Simulation summary

HfZrO4 (Pc), Al on Zr's site next to La on Zr's site, an ordered alloy, in its lowest form at each charge | HSE06 (remark: not checked against measurements) | ΔE_f (q = -2, E_F = E_VBM) at a hydrostatic volume change ΔV/V_0 = -1.5% 190 meV | ΔE_f (q = -2, E_F = E_VBM) at a hydrostatic volume change ΔV/V_0 = +1.5% -192 meV | strain-induced shift in formation energy under -2% in-plane biaxial strain on (001), q = -2, E_F = E_VBM 224 meV | strain-induced shift in formation energy under +2% in-plane biaxial strain on (001), q = -2, E_F = E_VBM -331 meV | strain-induced shift in formation energy for charge state q = -2 with E_F at the valence band maximum, uniaxial stress along [100], ε = -1% -2 meV | strain-induced shift in formation energy for charge state q = -2 with E_F at the valence band maximum, uniaxial stress along [100], ε = +1% -9 meV
monoclinic ZrO2 (P21/c), Sr on Zr's site next to interstitial F, in its lowest form at each charge | HSE06 (remark: not checked against measurements) | ΔE_f (q = -3, E_F = E_VBM) at a hydrostatic volume change ΔV/V_0 = -1.5% 318 meV | ΔE_f (q = -3, E_F = E_VBM) at a hydrostatic volume change ΔV/V_0 = +1.5% -265 meV | strain-induced shift in formation energy under +2% in-plane biaxial strain on (001), q = -3, E_F = E_VBM -553 meV | strain-induced shift in formation energy for charge state q = -3 with E_F at the valence band maximum, uniaxial stress along [100], ε = -1% 141 meV | strain-induced shift in formation energy for charge state q = -3 with E_F at the valence band maximum, uniaxial stress along [100], ε = +1% -138 meV